Formula, Symmetry, Functional, Hole effective mass (harmonic mean over directions) [m0]
C6HfSi4Zr, Cm, LDA, 0.879